DFT (PBEsol) predicts that BaIrAs2(001) surface (space group Cmcm) (film 6.8 angstroms in thickness) has a surface energy of 0.8 J/m². BEEF-vdW predicts that Rb4Hg2O(010) surface (space group C2/m) (film 10.6 angstroms in thickness) (remark: doubtful: it includes the strain energy of another functional's geometry) has a surface energy of 0.1 J/m². SevenNet-l3i5 (machine-learned potential) predicts that CaLaZn(100) surface (space group I4mm) (film 5.4 angstroms in thickness) has a surface energy of 0.5 J/m². r2SCAN+SOC gives the (001) surface of Zr2AuC (space group Cmcm) (4.7 Å film) (remark: doubtful: it includes the strain energy of another functional's geometry) a surface energy of 1.6 J/m². HSEsol gives B2 thorium monoselenide(110) surface (film 20.4 angstroms in thickness) (remark: doubtful: it includes the strain energy of another functional's geometry) a surface energy of 1.3 J/m². r2SCAN+SOC predicts that ordered CuTe0.5Se1.5(010) surface (space group Cc) (film 11.4 angstroms in thickness) (remark: doubtful: it includes the strain energy of another functional's geometry) has a surface energy of 0.2 J/m². DFT (r2SCAN) predicts that ScCr6Ge6(10-11) surface (space group P6/mmm) (film 3.8 angstroms in thickness) (remark: doubtful: the cells may be in different spin or electronic states, so their differences needn't come from the stated change) has a surface energy of 1.5 J/m². r2SCAN+SOC gives Mg2Pd(101) surface (space group I4/mcm) (film 4.2 angstroms in thickness) (remark: doubtful: it includes the strain energy of another functional's geometry) a surface energy of 1.0 J/m².